{"formula": "BN", "sg": "F-43m", "case": "(110) surface, 11.5 Å film", "xc": "PET-OMAD-S (machine-learned potential)", "γ_surf [J/m²]": 3.0}
{"formula": "SnGeO4", "sg": "#31", "case": "(010) facet, 9.3 Å film", "xc": "DFT (PBE)", "γ_surf [J/m²]": 0.9}